Q: What does r2SCAN, from the Fermi surface give for IrZnGa [Fdd2]?
A: The average Drude plasma frequency is 1.74 eV.

Task: estimate the HSE06 result for CoTeI [P3m1].
Answer: calculated minimum direct band gap 1.76 eV

Q: What does r²SCAN give for ScFe4B8 [Immm] (remark: the magnetic order is undecided)?
A: The largest atomic magnetic moment is 2.71 Bohr magnetons, the magnetization is 0.00 T, the magnitude of the spin polarization at the Fermi level is 0.0 % and the energy gain of the FM state over the most stable alternative spin configuration is -3 meV per magnetic atom.

Q: What does r2SCAN+U+rVV10 give for HgVCl3 [Cmcm]?
A: The net magnetization is 0.0 Bohr magnetons per atom.